DFT results

WCoCu [I4mm, tetragonal] by r²SCAN -> formation energy from the elements 0.35 eV per atom
BaAg₂CuF₈ [I4̄, tetragonal], at 15 GPa by r²SCAN -> magnetization M 0.08 Bohr magnetons per atom
CsRhS₂ [R3m, rhombohedral] by PBEsol -> formation energy from the elements -0.80 eV per atom
Zr2TiWSi4 [Pm], +0.75% biaxial strain in the (001) plane by rev-vdW-DF2 -> density of states within about 0.2 eV of the Fermi energy 0.545 states/eV per atom
Sn₃Ge₇Si₂ [Cm, monoclinic], +2% biaxial strain in the (010) plane, other dimensions held by LDA -> density of states within about 0.4 eV of the Fermi energy 0.161 states/eV per atom
ZrTiSe2S2 [P2/m], +0.75% biaxial strain in the (100) plane by r²SCAN+D3(BJ) -> computed direct gap Eg,dir 0.461 eV
NbPt₃Se₆Te₂ [P3m1, trigonal] by rev-vdW-DF2 -> density of states within about 0.4 eV of the Fermi energy 0.439 states/eV per atom
In₈NAs₄Sb₃ [R3m, rhombohedral] by PET-OMat-S (machine-learned potential) -> minimum optical phonon frequency ω_min at the Γ point (imaginary modes negative) 18.19 cm-1
ZrCo₅NiGe₆ [Cmm2, orthorhombic], +2% biaxial strain in the (010) plane, other dimensions held by r²SCAN (remark: doubtful: two programs disagree under PBEsol) -> energy relative to the unstrained structure 14.91 meV atom⁻¹
ScPd₂Sb [Fm3̄m, cubic] by HSE06 -> minimum optical phonon frequency ω_min at the Γ point (imaginary modes negative) 84.27 cm-1
LuAgS₂ [I4₁md, tetragonal] by HSE06 -> lattice parameter a 5.347 angstrom, length of lattice vector c 11.94 angstrom, mass per unit volume 6.750 g/cc, ⟨dNN⟩ 2.672 angstrom, minimum first-shell distance around Lu 2.664 angstrom, d_max from Lu to its first coordination shell 2.719 angstrom
Cu2InGa4 [C2/m] by PET-OMAD-S (machine-learned potential) -> mean atomic volume 16.9 Å³ per atom
tetragonal SrWO₄ by PET-OMat-S (machine-learned potential) -> mean atomic volume 15.3 Å³ per atom
Ti₂ZnN [Cmcm, orthorhombic] by PET-OMat-S (machine-learned potential) -> formation energy from the elements -1.11 eV per atom
Sr₂FeCuP₂ [P6̄m2, hexagonal] by PET-OMat-S (machine-learned potential) (remark: not the ground state) -> elastic modulus C44 34.60 GPa, Poisson's ratio from the Hill-averaged bulk and shear moduli 0.266, isotropic aggregate VP 4.971 km s⁻¹, transverse elastic wave velocity in the polycrystal 2.807 km s⁻¹, Debye temperature from elastic constants 337.0 K
Ti₃MoRu₃Co [P4mm, tetragonal], +3% biaxial strain in the (100) plane by PBEsol -> mean atomic volume 14.4 Å³ per atom
ZnAuSb [P6₃mc, hexagonal], -1.5% biaxial strain in the (0001) plane by PBEsol -> strain along the (0001) plane normal 1.850 %
VTe [Cmcm, orthorhombic], -1.2% uniaxial strain along [100] by HSE06 -> computed VBM–CBM gap 0.37 eV
Mg₂IrRhZn₄ [Amm2, orthorhombic] by PET-OMAD-S (machine-learned potential) -> mean atomic volume 16.1 Å³ per atom
Cu₅Pd [P4/mmm, tetragonal] by r²SCAN -> density of states within about 0.2 eV of the Fermi energy 0.329 states/eV per atom
InAg2SnBi [C2/m] by HSE06 -> density of states within about 0.2 eV of the Fermi energy 0.352 states/eV per atom
GeSe [Pmma, orthorhombic] by rev-vdW-DF2 -> density of states within about 0.2 eV of the Fermi energy 0.150 states/eV per atom, Fermi-surface average of vF 4.983 10⁵ m/s
Sr₃Ni₂O₅ [Immm, orthorhombic] by SCAN+rVV10 -> maximum site-projected spin moment 0.012 Bohr magnetons
YLu₂TaO₇ [Cmcm, orthorhombic] by r²SCAN -> formation energy from the elements -3.73 eV per atom